low quartz (silicon dioxide), missing O atom paired with a substitutional Hf impurity at the Si site (v_O–Hf_Si), charge +1, spin 1/2, about C1 symmetry, nucleus: O with 2 Si at 1.60 to 1.62 Å, 3.84 Å from the atom with the most spin by r2SCAN on HSE06 geometries (remark: this charge is never the stable one; in a test radical the isotropic part was over 25% off the all-electron value) -> ¹⁷O hyperfine coupling (Axx + Ayy + Azz)/3 -3.44 MHz, ¹⁷O anisotropic HFCC A_aniso (A∥ = A_iso + 2A_aniso) -0.80 MHz
monoclinic hafnium dioxide (space group #14), substitutional N impurity at the O site paired with a substitutional Al impurity at the Hf site (N_O–Al_Hf), charge -1, spin 1/2, on the O site with 3 Hf at a mean 2.08 Å, about C1 symmetry, nucleus: O with 4 Hf at 2.12 to 2.27 Å, 3.03 Å from the atom with the most spin by HSE06 (remark: this charge is never the stable one) -> ¹⁷O hyperfine coupling (Axx + Ayy + Azz)/3 -5.06 MHz, ¹⁷O anisotropic HFCC A_aniso (A∥ = A_iso + 2A_aniso) -2.12 MHz, ¹⁷O quadrupolar coupling constant CQ -0.62 MHz, EFG asymmetry parameter η 0.17, spin density integrated over the atom's Voronoi cell 0.013 electrons, PAW-sphere s spin population of the atom 0.001 electrons